Q: What does LAK on r2SCAN geometries give for a Zn atom (bonded to 4 O at 1.92 to 2.00 Å) in low-density amorphous structure of InGaZnO₄ at 4.75 grams per cubic centimetre (defect-free, quenched sample 4) (remark: such values missed their lab check; a learned potential made the glass)?
A: The C_Q(⁶⁷Zn) is -18.7 MHz.